r²SCAN+rVV10 gives a surface In atom (bonded to 5 O; 1.5 Å below the adsorbate-free surface's top heavy atom) beside the adsorbed product of the step O-InMe2* + H2O → O-InMe(OH)* + CH4 (earlier: InMe3 binds at O-H and loses Me as CH4) on hydroxylated (111) surface of bixbyite-type In2O3 with a bridging OH coverage of 3.4 nm⁻² (adsorbed at a surface density of 0.56 × 10¹⁴ per cm²) (remark: the product may have lower forms) a shortest bond length In-O of 2.09 Å and a longest bond length In-O of 2.28 Å.